Calculations on Hf4SiP [I422] with r2SCAN yield an e-ph resistivity at 300 K (I ∥ ab) of 44.41 micro-ohm cm, a c-axis electron-phonon resistivity at 300 K of 8.564 micro-ohm cm, an electron-phonon interaction constant lambda of 0.207 and a mean free path of electrons at 300 K of 11.50 nm.
Calculations on Li5Cd4 [P-3m1] (on the lattice of Li5In4) with PBEsol yield an e-ph resistivity at 300 K (I ∥ ab) of 12.16 micro-ohm cm, a c-axis electron-phonon resistivity at 300 K of 19.00 micro-ohm cm, an electron-phonon interaction constant lambda of 0.470 and a mean free path of electrons at 300 K of 8.811 nm.
With r2SCAN, we obtain for AuSrSi [#187] an e-ph resistivity at 300 K (I ∥ ab) of 16.16 micro-ohm cm, a c-axis electron-phonon resistivity at 300 K of 94.94 micro-ohm cm, an electron-phonon interaction constant lambda of 0.471 and a mean free path of electrons at 300 K of 6.790 nm.
Calculations on NbTaSi3C5 [#156] (P = 1.5 GPa) with PBEsol yield an e-ph resistivity at 300 K (I ∥ ab) of 106.5 micro-ohm cm, a c-axis electron-phonon resistivity at 300 K of 414.7 micro-ohm cm, an electron-phonon interaction constant lambda of 0.949 and a mean free path of electrons at 300 K of 1.942 nm.
With PBEsol, we obtain for InIr5 [#189] (fixed Pt5In cell) an e-ph resistivity at 300 K (I ∥ ab) of 48.89 micro-ohm cm, a c-axis electron-phonon resistivity at 300 K of 24.77 micro-ohm cm, an electron-phonon interaction constant lambda of 0.385 and a mean free path of electrons at 300 K of 3.684 nm.
Calculations on TaCuZn2 [P4mm] with r2SCAN yield an e-ph resistivity at 300 K (I ∥ ab) of 9.899 micro-ohm cm, a c-axis electron-phonon resistivity at 300 K of 16.17 micro-ohm cm, an electron-phonon interaction constant lambda of 0.372 and a mean free path of electrons at 300 K of 10.02 nm.
Calculations on SnInNi2 [#123] with PBEsol yield an e-ph resistivity at 300 K (I ∥ ab) of 19.63 micro-ohm cm, a c-axis electron-phonon resistivity at 300 K of 18.70 micro-ohm cm, an electron-phonon interaction constant lambda of 0.583 and a mean free path of electrons at 300 K of 8.029 nm.
With r2SCAN, we obtain for Nb4C2SnS [#187] an e-ph resistivity at 300 K (I ∥ ab) of 19.23 micro-ohm cm, a c-axis electron-phonon resistivity at 300 K of 59.19 micro-ohm cm, an electron-phonon interaction constant lambda of 0.519 and a mean free path of electrons at 300 K of 5.776 nm.
With PBEsol, we obtain for Al2Y4O [#139] (remark: doubtful) an e-ph resistivity at 300 K (I ∥ ab) of 97.12 micro-ohm cm, a c-axis electron-phonon resistivity at 300 K of 80.98 micro-ohm cm, an electron-phonon interaction constant lambda of 0.384 and a mean free path of electrons at 300 K of 4.081 nm.
Calculations on Pd3Pt [#187] with PBEsol yield an e-ph resistivity at 300 K (I ∥ ab) of 15.71 micro-ohm cm, a c-axis electron-phonon resistivity at 300 K of 26.22 micro-ohm cm, an electron-phonon interaction constant lambda of 0.603 and a mean free path of electrons at 300 K of 3.569 nm.
With PBEsol, we obtain for HfCuZn [P-6m2] an e-ph resistivity at 300 K (I ∥ ab) of 50.36 micro-ohm cm, a c-axis electron-phonon resistivity at 300 K of 19.63 micro-ohm cm, an electron-phonon interaction constant lambda of 0.756 and a mean free path of electrons at 300 K of 2.967 nm.
With r2SCAN, we obtain for ordered Hf0.5Zr1.5P [#107] (fixed HfTi3P2 cell) an e-ph resistivity at 300 K (I ∥ ab) of 18.01 micro-ohm cm, a c-axis electron-phonon resistivity at 300 K of 29.78 micro-ohm cm, an electron-phonon interaction constant lambda of 0.478 and a mean free path of electrons at 300 K of 6.671 nm.
With r2SCAN, we obtain for Ba2ZnCd [P4/mmm] (on the lattice of Ba2ZnIn) an e-ph resistivity at 300 K (I ∥ ab) of 29.88 micro-ohm cm, a c-axis electron-phonon resistivity at 300 K of 29.64 micro-ohm cm, an electron-phonon interaction constant lambda of 0.526 and a mean free path of electrons at 300 K of 5.470 nm.
With r2SCAN, we obtain for Ni2V2GeSi [#99] an e-ph resistivity at 300 K (I ∥ ab) of 51.27 micro-ohm cm, a c-axis electron-phonon resistivity at 300 K of 20.52 micro-ohm cm, an electron-phonon interaction constant lambda of 0.324 and a mean free path of electrons at 300 K of 3.390 nm.
Calculations on ordered PdIn0.5Al0.5 [#123] with r2SCAN yield an e-ph resistivity at 300 K (I ∥ ab) of 8.310 micro-ohm cm, a c-axis electron-phonon resistivity at 300 K of 9.353 micro-ohm cm, an electron-phonon interaction constant lambda of 0.391 and a mean free path of electrons at 300 K of 12.42 nm.
Calculations on Ru2Sc3Mg [#123] with r2SCAN yield an e-ph resistivity at 300 K (I ∥ ab) of 13.41 micro-ohm cm, a c-axis electron-phonon resistivity at 300 K of 10.24 micro-ohm cm, an electron-phonon interaction constant lambda of 0.239 and a mean free path of electrons at 300 K of 11.05 nm.